Simulation summary

We ran PBEsol on GaAlAs2 (P-4m2, tetragonal) (under biaxial strain of -1.5% in the (001) plane) (remark: doubtful) and found that its ε(0) is 13.
When Ga3P2As (I-4m2, tetragonal) (keeping the In3P2As lattice) is calculated with GFN1-xTB (tight binding), the Voigt–Reuss–Hill shear modulus is 26.07 GPa, the Hill Young's modulus E_H is 59.64 GPa, the C11 is 64.73 GPa, the C12 is 6.67 GPa, the C13 is 12.54 GPa and the C33 is 58.18 GPa.
When Al4P3N (Amm2) is calculated with MACE-MPA-0 (machine-learned potential), the incompressibility is 98 GPa.
When HfSiO4 (Fmmm, orthorhombic) (uniaxial [010] strain of -1.6%) is calculated with optB88-vdW, the effective mass of electrons is 0.74 m_e.
When RuNiGe2 (Pmn2_1, orthorhombic) (under biaxial strain of -2% in the (010) plane) is calculated with r2SCAN, the maximum first-shell Ni–neighbour separation r_max is 2.558 angstrom and the lattice strain perpendicular to the (010) planes is 1.949 %.
When GeSiO4 (P321, trigonal) (under biaxial strain of -0.8% in the (0001) plane) is calculated with PBE, the atomic volume is 17 A^3/atom.
When a sheet of PbO (+0.5% uniaxial strain along the shortest lattice vector) is calculated with PBEsol, the calculated E_g is 2.6 eV.
When Ni4GeSi3 (R3) (-1.5% biaxial strain in the (11-20) plane, other dimensions held) is calculated with RPBE, the DOS near E_F (about ±0.2 eV) is 0.361 states/eV per atom, the energy difference ΔE with respect to the unstrained lattice is 6.338 meV/atom and the mean in-plane stress (negative in compression) is -5.655 GPa.